First-principles data

formula, space group, system, method, remark, result
half-Heusler TaIrSn, -, -, mTASK, -, conduction-band effective mass 0.29 m₀
Au₄Ag, "I4/mmm, no. 139", -, DFT-PBEsol, -, c-axis resistivity–mean free path product 10.29 10⁻¹⁶ Ω m²
CuHf₃N₄, "Pm3̄m, no. 221", -, DFT-PBEsol, doubtful: the result may have an error that comes from the set-up or the analysis, resistivity ρ at 300 K 13.1 micro-ohm cm
Bi2Ir, Fm-3m, -, PET-OMAD-S (machine-learned potential), -, vL (polycrystal) 3.276 km/s; polycrystalline transverse sound velocity 1.525 km/s; elastic Debye temperature θD 175.9 K
Zr₃Pt₄P₄, "I4̄2m, no. 121", -, HISS, -, computed band gap Eg 1.56 eV
Ni₂CuAl, "I4/mmm, no. 139", "(001) biaxial strain, ε = -1%", PET-OMat-S (machine-learned potential), without LO-TO splitting, highest-frequency Γ mode without LO–TO splitting 326 cm^-1
ordered TaGe₀.₂₅Sn₀.₇₅, "P4̄3m, no. 215", -, DFT-HSE06, -, V/N 29.2 Å^3/atom
CdZn3SnO6, R3m, -, DFT (LDA), -, V/N 12.3 Å^3/atom
CoN, F-43m, -, RPA@r2SCAN, -, formation energy 0.34 eV atom⁻¹
MgWS₄, "C2/c, no. 15", -, GW (G₀W₀@HSE06), -, computed band gap Eg 1.70 eV
FeB-type TiSi, "Pnma, no. 62", "(100) biaxial strain, ε = +1.6%", PET-MAD-S 1.6 (machine-learned potential), -, V/N 15.1 Å^3/atom
SrPbTeO₆, "P312, no. 149", -, PET-OMAD-S (machine-learned potential), without LO-TO splitting, highest-frequency Γ mode without LO–TO splitting 640 cm^-1
Hf₄CB₃, "P4/mmm, no. 123", -, LAK, -, density of states within about 0.2 eV of the Fermi energy 0.412 states/eV per atom
HgCdSSe, P63mc, on the lattice of HgZnSSe, TASK, -, computed band gap Eg 1.07 eV
HfTi₂PtAu₂Al₃, "Amm2, no. 38", -, TM, -, computed band gap Eg 0.00 eV
Cs2Al2Sb2S, C2/m, -, mBJ, -, harmonic mean of the directional hole effective masses 0.518 m₀
CoAgTe4, P2/m, at 1 GPa, BLYP, -, density of states within about 0.2 eV of the Fermi energy 0.600 states/eV per atom
VFe3, Pm-3m, -0.5% uniaxial strain along [111], DFT-r2SCAN, doubtful, density of states within about 0.2 eV of the Fermi energy 0.846 states/eV per atom; avg. Fermi velocity vF 2.319 10⁵ m/s; spin polarization P close to the Fermi level -92.87 %; largest local spin magnetic moment μ_spin 2.433 μ_B; strain energy -1.652 meV/atom; σ_uniaxial (tensile > 0) 5.783 GPa
tetragonal SnTiO₃, "P4mm, no. 99", -, DFT-PBEsol, -, isotropic shear modulus μ (Hill approximation) 38.14 GPa; Young's modulus (Voigt–Reuss–Hill average) 97.99 GPa; elastic modulus C11 198.1 GPa; elastic modulus C12 89.28 GPa; elastic modulus C13 60.43 GPa; elastic modulus C33 55.23 GPa
L12 TiIr₃, "Pm3̄m, no. 221", "(001) biaxial strain, ε = +1%", DFT-r2SCAN, without LO-TO splitting, highest-frequency Γ mode without LO–TO splitting 206 cm^-1
Ag₂CdSiTe₄, "I4̄2m, no. 121", -, DFT-PBEsol, -, elastic modulus C33 59.82 GPa; elastic modulus C44 21.04 GPa; ν_VRH 0.358; vL (polycrystal) 3.414 km/s; polycrystalline transverse sound velocity 1.605 km/s; elastic Debye temperature θD 172.0 K
ordered WS₁.₂Se₀.₈, "Cm, no. 8", -, DSH, -, computed Eg^dir 2.200 eV
CsPbCO3F, P-6m2, -, RPA@r2SCAN, -, formation energy -1.90 eV atom⁻¹
Al4PAs2Sb, R3m, -, DFT-PBEsol, -, lowest optical phonon frequency at Γ (imaginary shown as negative) 47.02 cm^-1